Calculated properties

Formula & Space group & Method & Result \\
\hline
TbCuW$_{2}$O$_{8}$ & P$\bar{1}$, #2 & r²SCAN & nearest neighbours (W–O) 1.75 Å; nearest neighbours (Cu–O) 1.94 Å; nearest neighbours (Tb–O) 2.26 Å \\
Sr$_{2}$CuAgSb$_{2}$ & P$\bar{6}$m2, #187 & r2SCAN+rVV10 & nearest neighbours (Ag–Sb) 2.68 Å; nearest neighbours (Cu–Sb) 2.68 Å; nearest neighbours (Sr–Cu) 3.44 Å \\
V$_{12}$Si$_{3}$As & Pmmm, #47 & r²SCAN & nearest neighbours (V–V) 2.28 Å; nearest neighbours (V–Si) 2.60 Å; nearest neighbours (V–As) 2.63 Å \\
LiSr$_{2}$OsN$_{4}$ & P2$_{1}$/m, #11 & r²SCAN & nearest neighbours (Os–N) 1.81 Å; nearest neighbours (Li–N) 1.98 Å; nearest neighbours (Sr–N) 2.61 Å \\
ScMgAu & P6$_{3}$/mmc, #194 & r²SCAN & nearest neighbours (Sc–Au) 2.78 Å; nearest neighbours (Mg–Mg) 2.92 Å \\
VPO$_{4}$·H$_{2}$O & C2/c, #15 & r2SCAN+U & nearest neighbours (H–O) 1.01 Å; nearest neighbours (P–O) 1.53 Å; nearest neighbours (V–O) 1.93 Å \\
Cs$_{2}$Li$_{2}$HfS$_{4}$ & C2/m, #12 & r²SCAN & nearest neighbours (Li–S) 2.35 Å; nearest neighbours (Hf–S) 2.55 Å; nearest neighbours (Cs–S) 3.52 Å \\
Fe$_{3}$Sn$_{7}$ & Im$\bar{3}$m, #229 & r²SCAN & nearest neighbours (Fe–Fe) 2.58 Å; nearest neighbours (Fe–Sn) 2.69 Å; nearest neighbours (Sn–Sn) 2.87 Å \\
La$_{2}$NbRh$_{3}$As$_{4}$ & P$\bar{4}$m2, #115 & r²SCAN & nearest neighbours (Rh–As) 2.46 Å; nearest neighbours (Nb–As) 2.60 Å; nearest neighbours (La–As) 3.21 Å \\
MgIrCl$_{6}$ & C2, #5 & r2SCAN+rVV10 & nearest neighbours (Ir–Cl) 2.32 Å; nearest neighbours (Mg–Cl) 2.47 Å \\
LaRuZn$_{2}$ & Pnma, #62 & r²SCAN & nearest neighbours (Ru–Zn) 2.56 Å; nearest neighbours (Zn–Zn) 2.56 Å; nearest neighbours (La–Ru) 2.72 Å \\
LaMgCrSnO$_{6}$ & Pc, #7 & r2SCAN+U & nearest neighbours (Cr–O) 1.96 Å; nearest neighbours (Sn–O) 2.03 Å; nearest neighbours (Mg–O) 2.16 Å; nearest neighbours (La–O) 2.33 Å \\